Task: estimate the r2SCAN result for Nb₈Ti₈AlSb₇O₄₈ (11-2) [P1].
Answer: surface energy 0.88 J/m²